First-principles data

PBEsol on r2SCAN+rVV10 geometries run on freestanding (100)-oriented nonpolar Pbcn HfO₂ thin film with a thickness of 6 cation layers, indexed with a = 4.9 Å, b = 5.7 Å, c = 5.2 Å, 1 × (O → NH) per 30 Å² on each surface (remark: not checked against measurements) finished: surface energy γ (mean of both faces, relative to the crystal and free NH3 and H2O at 0 K) = 2.57 J/m2, energy measured from bulk monoclinic (P21/c) and reservoirs of free NH₃ and H₂O at 0 K = 928.7 meV per cation, E(parent bulk) − E(monoclinic P21/c bulk) = 133.1 meV per cation, reaction energy relative to the bare film per O replaced by NH, with NH₃ consumed and H₂O released (negative if favorable) = 1.193 eV
PBEsol on r2SCAN+rVV10 geometries run on substrate-free ZrO₂ film 7 cation layers thick, cut parallel to the (110) plane of the monoclinic P21/c crystal, unpassivated (remark: not checked against measurements) finished: surface energy γ (mean of both faces) = 1.57 J/m2, energy difference E − E_m (m: bulk monoclinic P21/c phase) = 538.4 meV per cation, abs. face-to-face vacuum-level offset = 0.07 eV
one-shot HSE06 on r2SCAN+rVV10 orbitals and geometries run on (0001) slab in vacuum with 6 cation layers cleaved from bulk wurtzite AlN (space group P6_3mc), (2×2) surface cell of 33 Å², Cl⁻ added to the positive face and H⁺ to the negative face, 3 of each (remark: not checked against measurements) finished: surface energy γ (mean of both faces, relative to the crystal and free HCl at 0 K) = 0.10 J/m2, formation energy from bulk wurtzite (P63mc) and free HCl molecules at 0 K = 17.2 meV per cation
r2SCAN on r2SCAN+rVV10 geometries run on unsupported slab model of β-Ga₂O₃(010) built from 10 cation layers of the C2/m crystal, NH₃ adsorbed on both surfaces at 2 per 69 Å² each, indexed to lattice parameters 12.2, 3.0 and 5.8 Å (remark: not checked against measurements) finished: surface energy γ (mean of both faces, relative to the crystal and free NH3 at 0 K) = 0.73 J/m2, energy relative to the bulk β (C2/m) phase and free NH3 at 0 K = 158.6 meV per cation, ΔE_ads per NH₃ vs. the bare slab (exothermic if negative) = -1.710 eV
r2SCAN+rVV10 on rescaled PBEsol geometries run on hexagonal elemental ruthenium in #194, (41̄3̄0) slab, vicinal, unreconstructed, terrace plane: (101̄0), terrace termination: short d_12, edge termination: lowest PBEsol energy, min. CN: 7 (Ru) (remark: not checked against measurements; run without spin, though a magnetic state lies lower) finished: surface energy γ = 3.87 J/m2
r2SCAN+rVV10 run on a free-standing (112) film of 8 cation layers cut from tetragonal (P42/nmc) Hf0.5Zr0.5O2, indexed on a 3.6 × 3.6 × 5.2 Å cell, Hf and Zr in alternate planes, with 3 × (O replaced by NH) on each face per 37 Å² cell (remark: not checked against measurements) finished: surface energy γ (mean of both faces, relative to the crystal and free NH3 and H2O at 0 K) = 3.09 J/m2, energy measured from bulk monoclinic (P21/c) and reservoirs of free NH₃ and H₂O at 0 K = 979.5 meV per cation, E(parent bulk) − E(monoclinic P21/c bulk) = 94.9 meV per cation
rev-vdW-DF2 run on cubic Mo₃Al in #223, (210) slab, outer planes as cut: Mo/Al/Mo/AlMo4 at depths of 0.0/0.6/1.1/1.7 Å (remark: not checked against measurements) finished: surface energy γ (at mid-range chemical potentials) = 3.04 J/m2, surface energy γ (Al-poor limit) = 3.06 J/m2, surface energy γ (Al-rich limit) = 3.03 J/m2
rev-vdW-DF2 run on hexagonal niobium disilicide in #181, (101̄2) slab, outer planes as cut: Si/NbSi/Nb/NbSi at depths of 0.0/0.4/0.8/1.3 Å (remark: not checked against measurements) finished: surface energy γ (at mid-range chemical potentials) = 2.71 J/m2, surface energy γ (Si-poor limit) = 2.65 J/m2, surface energy γ (Si-rich limit) = 2.77 J/m2
RPBE//rev-vdW-DF2 run on orthorhombic dinickel silicide in #62, (111) slab, outer planes as cut: Si/Si/Ni/Ni at depths of 0.0/0.2/0.8/0.9 Å, axes: 5.0 × 3.7 × 7.0 Å (remark: not checked against measurements) finished: surface energy γ (at mid-range chemical potentials) = 1.86 J/m2
LDA on rescaled PBEsol geometries run on cubic elemental lead in #225, (332) slab, stepped surface with (111) terraces, unreconstructed (remark: not checked against measurements) finished: surface energy γ = 0.47 J/m2 [expt.: Pb (fcc, Fm-3m): mean surface energy 0.56 J/m²]
r2SCAN+rVV10 run on a free-standing (101) film of 3 cation layers cut from rutile (P42/mnm) GeO2, bare (remark: not checked against measurements; it may have no barrier to the lower form; only metastable) finished: surface energy γ (mean of both faces) = 2.07 J/m2, energy above the bulk P42/mnm rutile phase = 999.2 meV per cation, E_rel with respect to the lowest minimum located for this film = 100 meV per cation, abs. face-to-face vacuum-level offset = 0.00 eV
r2SCAN+rVV10 run on freestanding (100)-oriented film of θ-phase Al₂O₃ (C2/m, 6 cation layers thick), planes indexed in a 11.8 × 2.9 × 5.6 Å lattice, strained by -2% along both in-plane axes, bare surfaces (remark: not checked against measurements) finished: surface energy γ (mean of both faces, relative to the equally strained crystal) = 0.92 J/m2, energy relative to the bulk α (corundum, R-3c) phase without strain = 247.7 meV per cation, energy of the equally strained crystal that it was cut from relative to the bulk α (corundum, R-3c) phase without strain = 97.6 meV per cation, abs. face-to-face vacuum-level offset = 0.00 eV
optB88-vdW//rev-vdW-DF2 run on orthorhombic platinum monosilicide in #62, (111) slab, outer planes as cut: Si/Pt/Si/Si at depths of 0.0/0.3/0.4/0.5 Å, axes: 5.7 × 3.6 × 6.0 Å (remark: not checked against measurements) finished: surface energy γ (at mid-range chemical potentials) = 1.31 J/m2
r2SCAN+rVV10 run on free-standing (100) film of 8 cation layers cut from body-centred tetragonal (P42/mnm) ZnO, clean slab, indexed to a 5.5 × 5.5 × 3.3 Å bulk cell (remark: not checked against measurements) finished: surface energy γ (mean of both faces) = 0.92 J/m2, total energy with respect to the bulk wurtzite structure (space group P63mc) = 205.1 meV per cation, energy of the crystal that it was cut from relative to the bulk wurtzite (P63mc) phase = 76.7 meV per cation, abs. face-to-face vacuum-level offset = 0.01 eV
PBEsol on r2SCAN+rVV10 geometries run on free-standing (111)-cut slab of Pbca TiO₂ (brookite) containing 2 layers of metal atoms, clean slab, indexed to a 9.2 × 5.4 × 5.1 Å bulk cell (remark: not checked against measurements) finished: surface energy γ (mean of both faces) = 0.88 J/m2, abs. face-to-face vacuum-level offset = 0.11 eV
LDA on r2SCAN+rVV10 geometries run on a free-standing (100) film of 8 cation layers cut from rock salt (Fm-3m) MgO, 2×2 cell, with 4 H2O taken up on each face per 35 Å² cell (remark: the same calculation in r2SCAN+rVV10 missed its lab check) finished: surface energy γ (mean of both faces, relative to the crystal and free H2O at 0 K) = -0.98 J/m2, ΔE_ads per H₂O vs. the bare slab (exothermic if negative) = -1.189 eV
optB88-vdW//rev-vdW-DF2 run on orthorhombic nickel monosilicide in #62, (111) slab, outer planes as cut: Ni/Si/Si/Ni at depths of 0.0/0.1/0.2/0.3 Å, axes: 5.2 × 3.4 × 5.6 Å (remark: not checked against measurements) finished: surface energy γ = 1.93 J/m2
optB88-vdW//rev-vdW-DF2 run on cubic nickel disilicide in #225, (110) slab (remark: not checked against measurements; in this method the crystal is unstable against its neighbouring phases) finished: surface energy γ = 1.15 J/m2
rev-vdW-DF2 run on orthorhombic zirconium disilicide in #63, (011) slab, outer planes as cut: Zr/Si2/Zr/Si at depths of 0.0/0.5/1.0/1.2 Å, axes: 3.7 × 14.8 × 3.7 Å (remark: not checked against measurements) finished: surface energy γ (at mid-range chemical potentials) = 1.96 J/m2, surface energy γ (Si-poor limit) = 1.94 J/m2, surface energy γ (Si-rich limit) = 1.97 J/m2
optB88-vdW//rev-vdW-DF2 run on orthorhombic rhodium monosilicide in #62, (100) slab, outer planes as cut: Rh2/Si/Si/Rh2 at depths of 0.0/1.0/1.8/2.8 Å, axes: 5.6 × 3.1 × 6.4 Å (remark: not checked against measurements) finished: surface energy γ (at mid-range chemical potentials) = 2.77 J/m2
PBEsol run on cubic platinum in #225, (111) slab, reconstruction not included (remark: not checked against measurements) finished: surface energy γ = 1.84 J/m2 [expt.: Pt (Fm-3m): mean surface energy 2.28 J/m² (at the melting point)]